formula, theory, remark, result
the gas-phase reaction BH2OCH(CH2N(CH3)2)(CH3) → BH2OCHCH2N(CH3)2 + CH3, RPBE//PBE0-D3(BJ), not checked against measurements, ΔH_298K of reaction 296.0 kJ/mol
gas-phase reaction Al(CH2CHCH2)(N(CH3)2)2 → Al(CH2CHCH)(N(CH3)2) + HN(CH3)2, ωB97M-V//PBE0-D3(BJ), not checked against measurements, ΔH_298K of reaction 162.8 kJ/mol
homogeneous gas-phase protolytic reaction between SiH3N(CH3)2 and HCOOH producing SiH3OCHO and HN(CH3)2, PBE0-D3(BJ)//ωB97X-D3(BJ), -, 298 K reaction enthalpy -28.5 kJ/mol
gas-phase reaction Si(NiPr2)(OMe)3 → Si(NHiPr)(OMe)3 + propene, ωB97M-V//PBE0-D3(BJ), not checked against measurements, ΔH_298K for the reaction 64.0 kJ/mol; reaction free energy at 298 K and 1 bar 5 kJ/mol; reaction free energy at 500 K and 1 bar -35 kJ/mol; reaction free energy at 700 K and 1 bar -75 kJ/mol
gas-phase reaction HfCl4 → HfCl3 + Cl, RPBE//PBE0-D3(BJ), not checked against measurements, ΔH_298K of reaction 473.9 kJ/mol
gas-phase reaction MgEt2 + NH3 → MgEt(NH2) + C2H6, PBE0-D3(BJ), not checked against measurements, "ΔH_298K for the reaction -87.0 kJ/mol; entropy of reaction, ΔS_rxn (T = 298 K, P = 1 bar) 14 J/(mol K)"
the gas-phase reaction GeH3(NHMe) → GeH2 + MeNH2, r²SCAN-D4//PBE0-D3(BJ), not checked against measurements, ΔH_298K for the reaction 162.1 kJ/mol
vapor-phase conversion of Ni(PF3)3 into NiH(OH)(PF3)3 via H2O oxidative addition, r²SCAN-D4//ωB97X-D3(BJ), "the same calculation in ωB97M-V missed its lab check on transition metals' reaction enthalpies; a species has a lower, rearranged form", 298 K reaction enthalpy 47.4 kJ/mol